Calculated properties

formula	symmetry	system	theory	remark	γ_surf [J/m2]
(010) CuSn4 surface	Ccce	thickness t = 18.1 Å	PBEsol	doubtful: it includes the strain energy of another functional's geometry	0.43